First-principles data

Formula, Space group, Functional, Remark, Heat of formation [eV/atom]
Ti2Hf2N, Cmmm, optB86b-vdW, doubtful: it includes the strain energy of another functional's geometry, -0.81